Calculated properties

compound & space group & case & method & remark & result \\
\hline
K$_2$ZnZrS$_4$ & P2/m, No. 10 & - & Hartree-Fock & without LO-TO splitting & highest phonon wavenumber at q = 0 (without LO–TO splitting) 340 cm⁻¹ \\
NaCa$_2$AsO & P4/mmm, No. 123 & - & DFT (PBEsol) & doubtful & static k value 25.1 \\
HfTiRh6 & P4/mmm & - & DFT (PBEsol) & without LO-TO splitting & highest phonon wavenumber at q = 0 (without LO–TO splitting) 229 cm⁻¹ \\
Sr$_2$GaNbO$_6$ & I4/m, No. 87 & - & rMGGAC & doubtful & CBM effective mass 1.46 mₑ \\
ZrPdAl & P63/mmc & on the lattice of ZrNiAl & PBEsol+DMFT & - & maximum PM-phase persistent d-shell moment 0.000 μ_B; max. d-shell μ$_{inst}$ 0.853 μ_B; QP mass enhancement 1.009 \\
Zr$_4$PbGe & Imma, No. 74 & - & DFT (PBEsol) & - & electronic DOS in a window of about ±0.4 eV centered on the Fermi energy 0.752 states/eV per atom \\
Ti$_4$Mo$_4$C$_3$N & I4mm, No. 107 & - & DFT (PBEsol) & - & atomic volume 12.0 Å³/atom \\
ZrNiSi$_2$ & P4mm, No. 99 & - & HSE06 hybrid DFT & - & electronic DOS in a window of about ±0.4 eV centered on the Fermi energy 0.271 states/eV per atom; highest zone-center phonon frequency of the computed cell 355.0 cm⁻¹ \\